Simulation summary

When Na2InBiCl6 (space group R3) is calculated with DFT-LDA, the hole effective mass (harmonic mean over directions) is 2.422 m₀.
When ZrTiNi2Si2 (space group P-4m2) (at the lattice parameters of ZrTiPt2Si2) is calculated with N12, the hole effective mass (harmonic mean over directions) is 0.857 m₀, the GH is 60.83 GPa, the isotropic Young's modulus in the Voigt–Reuss–Hill (VRH) scheme is 144.4 GPa, the C11 is 163.8 GPa and the C12 is 27.45 GPa.
When CsKCdPb (space group Ama2) is calculated with GGA-PBEsol (remark: doubtful: the gap is so narrow that the bands may be inverted), the hole effective mass (harmonic mean over directions) is 1.046 m₀.
When Ga3Al4P6As (space group R3m) is calculated with r2SCAN-L, the hole effective mass (harmonic mean over directions) is 0.308 m₀.
We ran r²SCAN on La2Hf2SiO9 (space group C2/m) (at the lattice parameters of La2Ti2SiO9) (remark: doubtful) and found that its hole effective mass (harmonic mean over directions) is 1.645 m₀.
We ran HLE16 on C9H5N (space group P-1) (under biaxial strain of +0.75% in the (001) plane) (remark: doubtful) and found that its hole effective mass (harmonic mean over directions) is 4.899 m₀.
When Tl2SnF2Cl4 (space group C2/m) (under biaxial strain of +2% in the (001) plane) is calculated with vdW-DF-cx, the hole effective mass (harmonic mean over directions) is 0.755 m₀.
We ran PBEsol+D3 on PbZn3S2Se2 (space group Cmm2) and found that its hole effective mass (harmonic mean over directions) is 0.713 m₀.
We ran DFT-LDA on C5H5FBrN (space group P21/m) (remark: doubtful) and found that its hole effective mass (harmonic mean over directions) is 2.862 m₀.
We ran GLLB-SC on SnGe3O8 (space group C2/m) (+1% uniaxial strain along [100]) and found that its hole effective mass (harmonic mean over directions) is 1.479 m₀.
When ZnIn4P4Se (space group R3m) (at the lattice parameters of ZnIn4P4S) is calculated with r²SCAN, the hole effective mass (harmonic mean over directions) is 0.227 m₀.
We ran DFT-LDA on Pb4CdSe2Te3 (space group R3m) and found that its hole effective mass (harmonic mean over directions) is 0.557 m₀.
When Rb2PdSSe (space group C2/m) (C2/m order with 50% unlike pairs) is calculated with GGA-PBEsol (remark: doubtful), the hole effective mass (harmonic mean over directions) is 1.439 m₀.
When TlC4O2F2 (space group P-1) (+0.75% axial strain in the [010] direction) is calculated with r²SCAN (remark: doubtful), the hole effective mass (harmonic mean over directions) is 2.774 m₀.
When red lead (Pb3O4) (under biaxial strain of -1% in the (100) plane) is calculated with r²SCAN, the hole effective mass (harmonic mean over directions) is 1.176 m₀, the total energy per atom referenced to zero strain is 0.656 meV/atom and the avg. in-plane stress (+ = tension) is -0.490 GPa.
When C6H6 (space group Pbca) (under biaxial strain of +0.75% in the (010) plane) is calculated with r2SCAN+D3(BJ), the hole effective mass (harmonic mean over directions) is 2.401 m₀, the total energy per atom referenced to zero strain is 0.067 meV/atom and the avg. in-plane stress (+ = tension) is 0.086 GPa.
When lithium niobite (LiNbO2) (-1.2% axial strain in the [11-20] direction) is calculated with r²SCAN, the hole effective mass (harmonic mean over directions) is 0.675 m₀, the total energy per atom referenced to zero strain is 1.933 meV/atom and the uniaxial normal stress (compression negative) is -5.167 GPa.
When Sr2CaB2Se6 (space group C2/m) (at the lattice parameters of Ba2CaB2Se6) is calculated with r²SCAN, the hole effective mass (harmonic mean over directions) is 0.648 m₀.
When Rb5LiSbAs (space group R3m) is calculated with GGA-PBEsol, the hole effective mass (harmonic mean over directions) is 1.190 m₀.
When Cs2ScBr5 (space group P4/mmm) is calculated with r²SCAN (remark: doubtful), the hole effective mass (harmonic mean over directions) is 1.323 m₀.
We ran GGA-PBEsol on K2SnAs2 (space group Ibam) (+1.6% axial strain in the [010] direction) and found that its hole effective mass (harmonic mean over directions) is 1.285 m₀, its total energy per atom referenced to zero strain is 0.574 meV/atom and its uniaxial normal stress (compression negative) is 0.349 GPa.
We ran r²SCAN on InTaO4 (space group Cmcm) (under biaxial strain of -0.8% in the (001) plane) and found that its hole effective mass (harmonic mean over directions) is 1.458 m₀, its total energy per atom referenced to zero strain is 1.003 meV/atom and its avg. in-plane stress (+ = tension) is -1.357 GPa.
When C22H14N2 (space group P21/c) (at 2 GPa) is calculated with DFT-LDA, the hole effective mass (harmonic mean over directions) is 1.958 m₀.
When K2Hg2STeSe (space group Cm) is calculated with GGA-PBEsol, the hole effective mass (harmonic mean over directions) is 0.321 m₀.